Task: estimate the HISS result for carbon at the oxygen position in hexagonal La<sub>2</sub>O<sub>3</sub> (P-3m1) (net magnetization 0 μB (q = +4), 1 μB (q = +3), metastable geometry for q = +3) (remark: it has rearranged away from the named sites; one charge is never the lowest (negative U); from an extrapolated curve; such barriers missed their lab check, and real ones can be far lower).
Answer: classical thermal barrier for electron capture from the 1D configuration-coordinate model, starting charge state +4 0.14 eV

Q: What does r2SCAN+rVV10 give for a shorted capacitor of polar (Pca21) Hf0.5Zr0.5O2 (001) between N-ended TiN(111) electrodes (10 cation planes thick, ordered alloy, rock-salt TiN strained to fit the film, abrupt single-domain model, polarization counted from cubic fluorite) (remark: not checked against measurements)?
A: The bulk value of the average out-of-plane cation–anion polar shift is 0.29 Å.

Q: What does DD-RSH-CAM give for Ir on Ga's site in alpha-Ga2O3 (R-3c)?
A: The distance between Ir and its nearest neighbor O in the +1 charge state is 1.97 Å, the iridium displacement from the lattice site in the +1 charge state is 0.13 Å, the distance between Ir and its nearest neighbor O in the 0 charge state is 2.03 Å and the iridium displacement from the lattice site in the 0 charge state is 0.13 Å.

Task: estimate the rev-vdW-DF2 result for the reaction C2H2* → 2 CH* on Al/Cu-terminated η2-CuAl(001) (axes b < c < a) (remark: not checked against measurements).
Answer: ΔE<sub>r</sub> (each adsorbed species calculated separately) 0.28 eV